Crystal	Symmetry	Case	Method	Remark	Result
ZnO (P63mc) with Sc on 1.39% of the Zn sites (5.9×10²⁰ cm⁻³)	-	periodic array of neutral dopants, at the undoped r2SCAN lattice, no spin-orbit coupling	LAK on r2SCAN geometries	not checked against measurements	rms electron–impurity matrix element times supercell volume at momentum transfer 0.40 Å⁻¹, 0.54 eV from the band edge 22 eV Å³
amorphous In-Ga-Zn-O (In:Ga:Zn = 10:1:1)	-	O atom (neighbours In at 2.08 Å (which has 5 O), In at 2.09 Å (5 O), In at 2.19 Å (5 O), In at 2.39 Å (6 O)), defect-free, quenched sample 5, 1 eV broadening, energy scale calibrated to ZnO's measured peak	LAK with a full core hole on r2SCAN geometries	such values missed their lab check; a learned potential made the glass	rising-edge energy at 0.25 Mb in the O K-edge absorption spectrum 531.70 eV; spectral centroid Ec of the oxygen K-edge absorption in the range 528 to 548 eV 538.25 eV; position of the 1st of 3 absorption peaks at the O K edge 533.4 eV; O K-edge absorption peak energy (2nd of 3 peaks) 537.7 eV; O K-edge XANES peak position (peak 3 of 3) 547.4 eV
gaseous HfOF2	-	name: difluorooxohafnium	binary-encounter-Bethe (BEB) theory on G0W0 levels//ωB97X-D3(BJ)	not checked against measurements	12 eV total electron ionisation (EI) cross-section 0.124 Å²; 15 eV total electron ionisation (EI) cross-section 0.741 Å²; 20 eV total electron ionisation (EI) cross-section 2.38 Å²; 30 eV total electron ionisation (EI) cross-section 4.77 Å²; 50 eV total electron ionisation (EI) cross-section 7.11 Å²; 70 eV total electron ionisation (EI) cross-section 8.03 Å²
SiH₂I₂ adsorbed on the clean GaN(101̄0) surface	-	coverage 1.01 per nm², reacted: split into SiH2I (on Ga and N) and I (on Ga), 1 I-Si bond opened	rev-vdW-DF2//r2SCAN+rVV10	not checked against measurements; other products may be lower	reactive adsorption energy E_ads vs. gas-phase adsorbate (more negative = stronger binding) -3.24 eV
hydroxylated m-ZrO₂(1̄11) at a bridging OH coverage of 4.5 nm⁻²	-	Cl atom (bonded to Al, and to Zr of the surface; accepting an H bond from O) of intact adsorbed AlCl3, coverage 0.75 per nm²	r2SCAN on r2SCAN+rVV10 geometries	a bond of the surface opens	ground-state q_Bader(Cl) -0.78 e; atoms-in-molecules (AIM) charge on Cl with the core vacancy present and its charge counted -0.02 e; adsorbate Bader electron gain in the core-hole state (overstates charge transfer) 0.19
surface reaction Si₃H₈* → SiH₃SiH₂* + SiH₃* over Si-terminated C54-phase TiSi₂(111) pre-covered by 3.7 adsorbed N(CH₃)₂ per square nanometre	-	1.36 nm² cell	RPBE//rev-vdW-DF2	not checked against measurements; an adsorbed state may be short-lived; it may split as it lands	reaction energy at infinite separation of the adsorbed species 1.17 eV
silicon nitride wet-etch step in which two HF molecules cleave the Si-N bond of the model cluster Si(NH₂)F₂-NHSiH₃ in water	-	3 further explicit waters, etchant at 1 mol/L, its parts already together, associative path	ωB97M-V/C-PCM//B3LYP-D4	this method missed its lab check; probably overstates the barrier, as another protonated group would leave first; rough, as its top isn't a saddle; ωB97M-V's Si-N barriers are far below those from measured etch rates	ΔG‡(25 °C, largest rise from reactants or any earlier minimum) 49.7 kJ mol⁻¹; log₁₀(k_TST/s⁻¹) per bond (25 °C, [preassociated etchant] = 1 M) 4.1
lanthanum and tantalum co-doped ZrO₂, antipolar orthorhombic phase (Pbca), at 6.25% and 6.25% of cation sites, respectively	-	clamped to the polar phase's (001) plane at 0% biaxial strain, in its own lowest orientation, one quasi-random Zr28La2Ta2O64 cell	r2SCAN+rVV10	-	effective number of nearest neighbors of O 3.3; mean interatomic distance from O to its bonded neighbors 2.147 Å
gas-phase ligand exchange Ir(acac)(cod) + SiH3N(CH3)2 → Ir(N(CH3)2)(cod) + SiH3OC(CH3)(CHC(CH3)(O))	-	acac: acetylacetonate, cod: 1,5-cyclooctadiene	ωB97M-V//ωB97X-D3(BJ)	not checked against measurements	ΔrH(298 K) 171.6 kJ mol⁻¹; Gibbs free energy change for the reaction at 100 °C and 1 bar 165.2 kJ mol⁻¹; Gibbs free energy change for the reaction at 200 °C and 1 bar 163.8 kJ mol⁻¹; Gibbs free energy change for the reaction at 300 °C and 1 bar 162.3 kJ mol⁻¹; Gibbs free energy change for the reaction at 400 °C and 1 bar 160.9 kJ mol⁻¹
MgO	Fm3̄m	Fe incorporated on the Mg sublattice (Fe_Mg), net spin 4 μB at charge +2 and 5 μB at charge +1	DFT (r2SCAN)	such values missed their lab check	effective phonon energy at charge +2, +2/+1 configuration coordinate 56 meV; relaxation energy in charge state +1, from the equilibrium geometry of charge state +2 1.37 eV; electron–phonon coupling strength (Huang–Rhys factor) in charge state +1, from the geometry of charge state +2 21; effective phonon energy at charge +1, +2/+1 configuration coordinate 59 meV; PL band width W(0 K) for electron capture by the +2 state 0.76 eV
CH₃CH(CH₃)NH₂/NiAl(100) (Al-terminated)	-	-	r2SCAN+rVV10//rev-vdW-DF2	the same calculation in rev-vdW-DF2 missed its lab check on binding energies	harmonic free energy of adsorption at 10 Pa and 200 °C -0.32 eV; harmonic free energy of adsorption at 10 Pa and 300 °C -0.07 eV; harmonic free energy of adsorption at 10 Pa and 400 °C 0.18 eV
the gas-phase protolysis Ti(N(CH3)2)2Cl2 + CH3OH → Ti(N(CH3)2)(CH3O)Cl2 + HN(CH3)2	-	-	CCSD(T)//ωB97X-D3(BJ)	the same calculation in ωB97M-V missed its lab check on transition metals' reaction enthalpies	ΔrH(298 K) -48.3 kJ mol⁻¹
cubic CdS	F4̄3m	Rh incorporated on the Cd sublattice (Rh_Cd)	DFT (r2SCAN)	the spin is unsure	unpaired electron number in the q = +2 state 1; unpaired electron number in the q = +1 state 2; unpaired electron number in the q = 0 state 3; local magnetic moment on the Rh atom in charge state +2, within its PAW sphere 0.55 μ_B; local magnetic moment on the Rh atom in charge state +1, within its PAW sphere 1.25 μ_B; local magnetic moment on the Rh atom in charge state 0, within its PAW sphere 1.95 μ_B
zinc-blende GaAs	F-43m	Cu on Ga's site next to O on As's site, charge -1, atom: As with 1 Cu at 2.30 Å and 3 Ga at 2.41 to 2.43 Å, 2.3 Å from the defect	PBEsol ΔSCF on r2SCAN geometries	such values missed their lab check; one k-point can split like atoms by about 0.3 eV	As 3d core-level shift relative to the perfect crystal -0.64 eV
isolated Ni atom dissolved in a-SiOC (9% C, no H)	-	Fermi level at mid-gap	DD-PBE0 on r2SCAN geometries	not checked against measurements; the glass is a bond-switching model	charge state with the lowest formation energy 1 e
gaseous Ni(OH)	-	name: hydroxonickel	binary-encounter-Bethe (BEB) theory on G0W0 levels//ωB97X-D3(BJ)	not checked against measurements	maximum total electron ionization cross section σ_max 6.80 Å²; incident electron energy at maximum ionization cross section 106 eV
initially clean (111) surface of Cu₂O after 7.3 O per nm² have each been replaced by 2 Cl	-	1.24 nm² cell	HSE06//r2SCAN+rVV10	a rebuilt layer, which a real surface needn't reach	vacuum level shift relative to the unmodified surface, referenced to the electrostatic potential deep in the slab 1.59 eV
TaSi₂	P6₂22	bound S–vacancy pair, with the vacancy on the Si site,, S next to 5 Ta and 7 Si	RPBE on rescaled r2SCAN geometries	not checked against measurements	Eb of interstitial S to the vacancy (no ZPE, Eb > 0 for attraction) 5.80 eV; S–vacancy binding energy (relative to interstitial S, positive for attraction, with r2SCAN ZPE correction) 5.81 eV
the reaction H2* + Cl* → HCl* + H* on Si/Ti-terminated Ti5Si3(0001)	-	-	optB88-vdW//rev-vdW-DF2	the same calculation in rev-vdW-DF2 missed its lab check; the program warned about an electronic state; only an estimate, as no saddle converged	energy barrier measured from the isolated adsorbed reactants 1.60 eV
InAs (F-43m) with 6.25% of the As atoms replaced by Sn (1.1×10²¹ cm⁻³)	-	periodic array of neutral dopants, at the undoped r2SCAN+rVV10 lattice, no spin-orbit coupling	TASK on r2SCAN geometries	the same calculation in HSE06 missed its lab check; the mass is rough, as the band is strongly mixed	hole optical effective mass 0.470 m_0; bare plasma energy 1.81 eV
the reaction SiCH3* → CH3* + Si* on Si-terminated NiSi2(111) precovered with 5.2 CH3 per nm²	-	1.15 nm² cell	rev-vdW-DF2	this method missed its lab check on clean surfaces' barriers	forward barrier Ea,fwd, referenced to the adsorbed reactant 1.04 eV; activation barrier for the back reaction starting from separately adsorbed products 1.24 eV; transition-state energy relative to that on the clean surface, both referenced to the gas phase 0.16 eV
Mo₃Si	Pm3̄n	vacancy-mediated Pt diffusion, on Mo's site, paired with a vacancy of Mo	RPBE on r2SCAN geometries	the same calculation in r2SCAN missed its lab check; an upper bound	activation energy of diffusion at a fixed vacancy concentration 1.59 eV
dissociation of adsorbed CH₂N into HCN* and H* on Al-terminated ZrAl₃(110) (D0₂₃ structure)	-	-	rev-vdW-DF2	not checked against measurements	reaction energy at infinite separation of the adsorbed species 0.66 eV
hexagonal La₂O₃	-	Si–H complex (Si_La–Hᵢ), charge -2, C1 symmetry	RPBE at r2SCAN's lattice	the structure may be metastable in r2SCAN	⟨d(H–La)⟩ over 2 La neighbors of the defect H 2.476 Å; ⟨d(Si–O)⟩ over 2 O neighbors of the defect Si 1.736 Å
MoS2	-	recoiling Mo atom, 2H polytype, bonded to 6 S, 150-atom cell at 0 K, at r2SCAN+rVV10's lattice, kicked about 3° off [10-10], 65° from pointing at a bonded neighbour, on a line that passes 1.4 Å from the Mo atom 2.8 Å ahead, one trajectory after a recoil of 51.4 eV	RPBE on r2SCAN geometries	not checked against measurements	highest potential energy of any trajectory frame, referenced to the ideal crystal 39.25 eV
acid hydrolysis of the Ge–Si bond in the SiGe cluster model GeH₃-SiH₃ by aqueous H₃O⁺	-	3 further explicit waters, etchant at 1 mol/L, direct path with no adduct	ωB97M-V/C-PCM//B3LYP-D4	this method missed its lab check; the change with temperature is unreliable; ωB97M-V's barriers for Ge and SiGe are far above those from measured etch rates	log10 of the per-bond transition state theory rate in s⁻¹ at 80 °C in 1 M etchant -19.3; log10 of the per-bond transition state theory rate in s⁻¹ at 160 °C in 1 M etchant -14.8
SiHCl₃ + CH₃C(O)OH → SiCl₃OC(CH₃)(O) + H₂ TS (protolysis, gas phase)	-	singlet path	ωB97X-D3(BJ)	-	imaginary-mode wavenumber (magnitude) 824 cm-1; additional inter-reactant Si–H bond distance 2.25 Å; Mayer bond order of the additional Si–H bond between the two reactants 0.13; Hirshfeld group charge Q of the atoms originating from the first reactant -0.21 e
4H-SiC(112̄0) covered with hydrogen except at the reacting site	-	band of the Si-H stretch of SiH3 bonded to C (the higher in wavenumber of 2 such; one mode per cell) at the reacting site after the step SiH4(g) → SiH3* + H* (at two bonded surface atoms (bare Si and bare C)), 1.1 nm² cell	r2SCAN+rVV10	not checked against measurements; the product may have lower forms	infrared band strength per cell for out-of-plane polarisation 13 km/mol
monoclinic CoGe	C2/m	averaged over orientations, single crystal with fully diffuse surfaces	PBEsol + a Boltzmann size-effect model	not checked against measurements; its bulk resistivity comes from a calculation that missed its lab check	thin-film resistivity at 295 K and 5 nm thickness 53.8 micro-ohm cm; thin-film resistivity at 295 K and 10 nm thickness 42.9 micro-ohm cm; thin-film resistivity at 295 K and 20 nm thickness 37.1 micro-ohm cm; thin-film resistivity at 295 K and 50 nm thickness 33.7 micro-ohm cm
an O vacancy near the interface of SiO2 on GaN(1-100)	-	0.7 Å into the amorphous SiO2 from interface 1, total charge 0, reaction: the O vacancy + H2 → 2 H on its cations	HISS	one path at one site in one model; an end point may not be fully relaxed; the end differs between HSE06 and r2SCAN; not checked against measurements	energy of the final state with respect to the neutral site plus free H₂ 0.99 eV
initially clean asymmetric-dimer Si(100)-p(2×2) with Br added to a coverage of 13.5 × 10¹⁴ atoms/cm²	-	recoil ejection of Br from the surface, kick along the outward normal to the Br atom, which has 1 Br-Si bond to the surface and is outermost, 1.18 nm² cell at 0 K	PBEsol on r2SCAN geometries	the same calculation in r2SCAN missed its lab check on differences between elements' cohesive energies	frozen-geometry removal energy E_rem of neutral Br 3.83 eV
cyclo[C(CH₃)N(CH₃)SiN(CH₃)]* on Ni(111)	-	-	optB88-vdW//rev-vdW-DF2	the same calculation in rev-vdW-DF2 missed its lab check	formation energy (gas-phase reference states: CH₄, NH₃, SiH₄, H₂) 2.42 eV